formula & space group & system & functional & remark & electron affinity [eV] \\
\hline
Ag2B2SSe3(100) & C2 & 4.5 Å slab & r²SCAN & - & 4.33 \\
TlAlPo2 & I4/mcm & (100) surface, 8.6 Å film & HSE & - & 4.48 \\
Mg2HgZnTe4(11-20) & P3m1 & 4.5 Å slab & HSE & - & 3.04 \\
LaCN2F & P21/m & (110) surface, 9.4 Å film & r²SCAN & - & 2.13 \\
thallium(III) oxychloride & - & S-for-Cl substitution in a sheet, sublattice concentration 1/8 & r2SCAN+rVV10 & doubtful & 6.71 \\
K5AuI4(100) & I4/mmm & 9.8 Å slab & HSE & - & 1.85 \\
Cu2InAlTe4(100) & I-4 & 12.2 Å slab & HSE & - & 3.44 \\
Ga2Ge2O7(010) & C2/m & 4.3 Å slab & HSE12 & - & 3.73 \\
CaOCl & - & neutral Cl monovacancy in a sheet, supercell size: 24 atoms & r²SCAN & doubtful & 5.19 \\
Sr5N2S2(010) & C2/m & 4.9 Å slab & HISS & - & 1.87 \\
Hf2S3Se & - & Te-for-Se substitution in a sheet, sublattice concentration 1/6 & GGA-PBEsol & - & 5.26 \\
LiAlP2S6 & - & Te-for-P substitution in a sheet, sublattice concentration 1/8 & optB88-vdW & - & 5.13 \\